Simulation summary

## HfCp(NMe2)3 adsorbed on bare monoclinic HfO2(-111), coverage 0.76 per nm², intact
r2SCAN+rVV10 results
largest change in d(C–N) from the free to the adsorbed molecule: 0.035 Å

## amorphous SiO₂ with 4.1 OH per 100 Å² of surface, trichloro(cyclopentadienyl)hafnium adsorbed on a full inhibitor layer of bis(dimethylamino)dimethylsilane (bound by SiMe2(NMe2)2 + H* → SiC4H12N* + C2H7N; 2.1 per nm²), less one molecule per cell,, 1.45 nm² cell
optB88-vdW//r2SCAN+rVV10 results
remark: not checked against measurements; one patch of a glass that a learned potential made; the reference layer relaxed to a lower form; the slab has a lower form
ΔE_ads for the molecularly adsorbed state (negative = stable): -0.94 eV

## the reaction HI* + O* → OH* + I* on Al-terminated Al3Ta(110)
harmonic transition-state theory on r2SCAN+rVV10//rev-vdW-DF2 results
remark: the same calculation in rev-vdW-DF2 missed its lab check on barriers; the path may rise further; only an estimate, as no saddle converged
log10 of the forward rate constant in s⁻¹ at 200 °C, per site at unit coverages: 13.0
log10 of the forward rate constant in s⁻¹ at 300 °C, per site at unit coverages: 13.1
log10 of the forward rate constant in s⁻¹ at 400 °C, per site at unit coverages: 13.1
log10 kb (s⁻¹ per site, unit coverages) at 300 °C: 1.8

## model Ru native oxide: disordered RuO₂ overlayer on Ru(0001), 3.8 OH per nm², reaction pyridine → C5H4N* + H* (by C-H scission), 1.57 nm² cell
optB88-vdW//r2SCAN+rVV10 results
remark: r2SCAN+rVV10 missed its lab check on barriers; includes a rearrangement of the surface; its electronic state is in doubt; one patch of a glass that a learned potential made
barrier height measured from the adsorbed state: 1.55 eV

## tetragonal BaTiO₃(001) thin film (space group P4mm) with silver (001) top and bottom electrodes shorted together, 17 cation planes thick, ending in TiO2, fcc Ag strained to fit the film, abrupt single-domain model
r2SCAN+rVV10 results
remark: not checked against measurements
min. principal electrode strain for lattice matching to the film (tensile > 0): -2.9 %
higher principal misfit strain in the electrode fitted to the film (+ tensile, − compressive): -2.9 %

## unsupported 8-cation-layer (011) slab cleaved from ferroelectric o-ZrO₂ (Pca21), polar axis c, with 3 NH3 taken up on each face per 38 Å² cell
one-shot HSE06 on r2SCAN+rVV10 orbitals and geometries results
remark: not checked against measurements; includes the effect of the field from its faces' net charge; it may have no barrier to the lower form; rough, as the bare film leaves this phase; only metastable
ΔE per adsorbed NH₃ with respect to the clean film (negative when adsorption is favored): -0.492 eV

## gas-phase dissociation InMe(NEt2)⁺ → In(NEt2)⁺ + CH3
ωB97M-V//ωB97X-D3(BJ) results
remark: not checked against measurements
energy change on dissociation at 0 K: 1.86 eV

## bare a-Al₂O₃, MoOCl4 adsorbed, 1.11 nm² cell, gas at 10 Pa
transition-state theory on optB88-vdW//r2SCAN+rVV10 results
remark: not checked against measurements; one patch of a glass that a learned potential made; the adsorbed molecule has a nearly broken bond
common logarithm of the fraction of sites occupied by the intact molecule at equilibrium at 250 °C, disregarding reactions: 0.0

## gas-phase dissociative electron attachment e⁻ + InMe2(NHMe) → InMe(NHMe) + CH3⁻
r2SCAN-D4//ωB97X-D3(BJ) results
remark: not checked against measurements
thermochemical onset at 0 K: 2.56 eV

## gaseous GeCl(PMe3), name: chloro(trimethylphosphine)germanium
ωB97M-V//ωB97X-D3(BJ) results
remark: not checked against measurements
adiabatic EA: 0.50 eV

## Ga₂O₃ in the amorphous state, Ga atom (neighbours O at 1.83, 1.90, 2.00 and 2.03 Å; nearest metal Ga at 2.74 Å; 1.71 Å from the defect) at an O vacancy (charge +1; the missing O was bonded to 3 Ga; nearest metals Ga at 1.7 Å, Ga at 1.7 Å, Ga at 1.8 Å, Ga at 3.7 Å and Ga at 3.7 Å)
LAK on r2SCAN geometries results
remark: a learned potential made the glass; this form is never the stable one in HSE06
integrated s spin density within the atom's PAW sphere: 0.056 electrons
p-orbital spin population in the atom's PAW sphere: 0.050 electrons
d contribution to the atomic spin moment inside the PAW sphere: 0.013 electrons

## wurtzite ZnO with Be on 41.7% of the cation sites, stress-free, one quasi-random Zn28Be20O48 cell, lowest unconstrained path found for polarization reversal in 48 formula units
HSE06 on r2SCAN+rVV10 geometries results
computed energy gap (at the transition state): 3.87 eV

## amorphous In2O3, O atom (bonded to 4 In; 3.10 Å from the defect) at an O vacancy holding two H (charge +2; as one H on metal and a hydroxyl; the missing O was bonded to 4 In; nearest metals In at 1.9 Å, In at 2.2 Å, In at 2.3 Å, In at 2.5 Å and In at 3.7 Å)
LAK on r2SCAN geometries results
remark: such values missed their lab check; a learned potential made the glass
nuclear quadrupole coupling constant C_Q of ¹⁷O: -2.24 MHz

## orthorhombic PtLaSi₂ [Cmcm, #63], r2SCAN structure, axes c < a < b
HSE06 results
ballistic conductance per unit area across the (111) plane: 0.474 ×10¹⁵ S/m²

## asymmetric 27.8° grain boundary (2 -8 7)/(-10 4 1) (Σ13) in fcc Ir
RPBE results
remark: not checked against measurements
grain boundary energy: 1.53 J/m²

## β-Si3N4(0001) with 6.0 NH2 and 6.0 NH per nm², surface N atom (bonded to H and Si, and to W of the adsorbate; accepting an H bond from N, donating an H bond to N; level with the adsorbate-free surface's top heavy atom) beside the adsorbed product of the step N-H* + W(NtBu)2(NMe2)2 → N-W(NtBu)2(NMe2)* + HNMe2, coverage 0.67 per nm²
r2SCAN ΔSCF on r2SCAN+rVV10 geometries results
remark: its lab check passed, but had no case like this; the product may have lower forms
BE(N 1s) relative to E_vac of the surface prior to adsorption (single-line experimental calibration): 400.90 eV
N 1s chemical shift referenced to the substrate's own N 1s line: 0.49 eV
initial-state contribution to the N 1s core-level shift relative to the substrate peak: 0.64 eV
final-state contribution to the N 1s core-level shift relative to the substrate peak: -0.15 eV

## clean ruthenium (0001) surface, reaction Hf(NMe2)4 → C8H23HfN4* + H* (by C-H scission; Hf(NMe2)4 = tetrakis(dimethylamido)hafnium) at a full inhibitor layer of bis(dimethylamino)dimethylsilane (bound by SiMe2(NMe2)2 → SiC6H17N2* + ½ H2; 1.9 per nm²), less one molecule per cell,, 1.57 nm² cell
optB88-vdW//r2SCAN+rVV10 results
remark: not checked against measurements
E(adsorbed products) − E(separated reactants): -1.47 eV

## shorted metal-ferroelectric-metal structure of Pca2_1 HfO₂(111) with Mo-terminated MoN(0001) as top and bottom electrodes, 6 cation planes thick, NiAs-type MoN strained to fit the film, abrupt single-domain model, polarization counted from cubic fluorite
PBEsol with a finer k-mesh on r2SCAN+rVV10 geometries results
remark: the same calculation in r2SCAN+rVV10 missed its lab check; the electrode is strained by up to 5.9%; includes any change in the interface's bonding
change in electron barrier height on polarisation reversal (pointing away from the electrode minus towards it): 0.10 eV

## low-density non-crystalline InGaZnO₄ (mass density 5.24 g/cm³), O atom (bonded to 2 In and 1 Zn; 3.17 Å from the defect) at interstitial H (charge -1; as H on metal; nearest metals Ga at 1.6 Å, Zn at 2.4 Å, Zn at 2.4 Å, Zn at 2.8 Å and In at 3.0 Å)
r2SCAN results
remark: not checked against measurements; a learned potential made the glass; usually not the lowest form at this charge; without the cell's charged background, about 0.2 eV higher per unit of positive charge; with the core hole its sign may differ
O 1s binding energy shift in the initial-state approximation, relative to the O mean in the pristine film: -0.74 eV
defect-induced initial-state shift in the O 1s binding energy of the same atom: -0.41 eV

## Si(111), with one H on each top Si atom, etch step (*Si)Ge(OH)3 + HCl(g) → *SiH + GeCl(OH)3(g) (HCl breaking the last Ge-Si back bond), 1.15 nm² cell
HSE06-D3(BJ)//r2SCAN+rVV10 results
remark: not checked against measurements
reactant adsorption energy (negative if bound): -0.44 eV
ΣE(isolated products) − ΣE(isolated reactants): 0.05 eV
E(adsorbed products) − E(separated reactants): -0.32 eV
desorption energy E_des of the volatile product: 0.36 eV

## hexagonal SiC [P6₃mc, #186], (5,2) stacking fault on (0001), 4H polytype, Zhdanov numbers counted towards the Si face, repeated every 48 Å
r2SCAN results
remark: not checked against measurements
computed band gap reduction: 0.565 eV
VBM shift relative to the perfect crystal: 0.025 eV
CBM shift relative to the perfect crystal: -0.540 eV

## [SnF(OH)₄(H₂O)]- (solvent: water), octahedral, singlet
B3LYP-D4/C-PCM with no outer waters results
max. harmonic vib. freq.: 3815 cm^-1

## Si₃N₄/GaN structure with polar interfaces, Ga atom (bonded to 1 H at 1.60 Å and 3 N at 1.95 to 1.96 Å; 2.3 Å from the defect's centre; 0.7 Å into the GaN from the interface at the Ga face (0001) of GaN) at an N vacancy (charge -1; 1.5 Å into the amorphous Si3N4 from the interface at the Ga face (0001) of GaN) in a stack
PBEsol ΔSCF on HSE06 geometries results
remark: atoms' shifts narrowly missed their lab check; one small model of the interface; a bond of the stack has broken
ΔBE(Ga 2p) vs. the interior average of defect-free GaN: -0.46 eV
initial-state (IS) core-level shift ΔEIS of Ga 2p, with the mean binding energy inside the defect-free GaN taken as zero: -0.30 eV
screening contribution to the Ga 2p core-level shift, referenced to the average inside the GaN without the defect: -0.16 eV

## homogeneous gas-phase silylation step Ga(C₂H₅)₃ + Si₂H₆ → Ga(C₂H₅)₂(SiH₃) + SiH₃CH₂CH₃
PW6B95-D3(BJ)//ωB97X-D3(BJ) results
remark: not checked against measurements
ΔH of reaction at 298 K: -28.6 kJ/mol

## gas-phase dissociative electron attachment e⁻ + GeCl2(NEt2) → GeCl(NEt2) + Cl⁻
ωB97M-V//ωB97X-D3(BJ) results
remark: not checked against measurements
thermochemical onset at 0 K: -1.63 eV

## splitting of a free AsO₂I molecule into neutral AsOI and O fragments
ωB97M-V//ωB97X-D3(BJ) results
remark: not checked against measurements
bond dissociation energy at 0 K: 2.86 eV

## titanium on the gallium site with added hydrogen near the interface of a-Al₂O₃ on a-InGa₃Zn₂O₈, 2.2 Å into the amorphous InGa3Zn2O8 from interface 1
HISS results
remark: one site in one model; the glass itself may hold the carrier; the same calculation in HSE06 missed its lab check
ε(+2/+1) − E_VBM, a-InGa₃Zn₂O₈: 3.24 eV

## a-InGaZnO (In:Ga:Zn = 2:1:1), Zn atom (bonded to 4 O; 3.64 Å from the defect) at an O vacancy (charge +2; the missing O was bonded to 4 In; nearest metals In at 2.1 Å, In at 2.5 Å, In at 2.6 Å, In at 2.7 Å and Zn at 3.6 Å)
r2SCAN results
remark: not checked against measurements; a learned potential made the glass; without the cell's charged background, about 0.2 eV higher per unit of positive charge; with the core hole its sign may differ
Zn 1s binding energy shift in the initial-state approximation, relative to the Zn mean in the pristine film: 0.13 eV
defect-induced initial-state shift in the Zn 1s binding energy of the same atom: 0.10 eV

## reaction SiClN(CH3)2* → SiN(CH3)2* + Cl* on Si-terminated ZrSi2(021) (axes c < a < b)
rev-vdW-DF2 results
remark: the barrier may be too low, as DFT didn't follow the whole path
Si-Cl separation at the saddle point for the dissociating bond: 2.77 Å
absolute value of the transition-state imaginary frequency, frozen slab: 43 cm^-1
net adsorbate charge at the transition state from Bader analysis: -0.50 e
ZPE difference between transition state and initial state: -0.04 eV

## hydroxylated wurtzite ZnO(0001) surface with a bridging OH density of 5.6 nm⁻², reaction O-GaMe2* + H2O → O-GaMe(OH)* + CH4 (co-reactant's ligand exchange; following O-H* + GaMe3 → O-GaMe2* + CH4; the grafted Ga is bonded to one O and one OH of the surface), 1.08 nm² cell
rev-vdW-DF2//r2SCAN+rVV10 results
remark: not checked against measurements; the polar slab has an unscreened field
adsorption energy before reaction (negative if bound): -1.13 eV
energy change on going from the separated reactants to the separated products: -1.26 eV
ΔE_rxn from the separated reactants to the separated products, at the most favourable site found: -1.32 eV
reaction energy to the adsorbed product state, referenced to the separated reactants, before desorption: -1.45 eV
desorption energy E_des (gaseous product): 0.18 eV

## gas-phase reaction TaCl4(OEt) → TaHCl4 + MeCHO
ωB97M-V//PBE0-D3(BJ) results
remark: not checked against measurements; the saddle lies below the separated products
enthalpy of activation, ΔH‡, at T = 298 K for one step: 176.1 kJ/mol
activation Gibbs energy ΔG‡ at 298 K and 1 bar for a single step: 179 kJ/mol
activation Gibbs energy ΔG‡ at 500 K and 1 bar for a single step: 179 kJ/mol
activation Gibbs energy ΔG‡ at 700 K and 1 bar for a single step: 180 kJ/mol

## amorphous InGaZnO₄ capped with amorphous SiO₂ (model no. 2), O vacancy with added H (charge +3; 0.4 Å into the amorphous InGaZnO4 from the interface; nearest its centre are H at 0.0 Å, O at 1.0 Å and O at 1.8 Å) in a stack
PBEsol on HSE06 geometries results
remark: atoms' shifts narrowly missed their lab check; one small model of the interface; includes a wider rearrangement of the stack; atoms move off their sites; the passivant doesn't stay bonded at the defect
defect-induced initial-state ΔEB(O 1s) for one atom at a distance of 1.0 Å from the defect center: 1.93 eV
defect-induced initial-state ΔEB(O 1s) for one atom at a distance of 1.8 Å from the defect center: 1.29 eV
defect-induced initial-state ΔEB(Si 2p) for one atom at a distance of 2.2 Å from the defect center: 1.03 eV
defect-induced initial-state ΔEB(O 1s) for one atom at a distance of 2.6 Å from the defect center: 0.80 eV
defect-induced initial-state ΔEB(In 3d) for one atom at a distance of 2.7 Å from the defect center: 1.43 eV
defect-induced In 3d core-level binding energy shift (initial-state approximation, mean of 2 atoms at 3.0 Å from the defect centre): 0.71 eV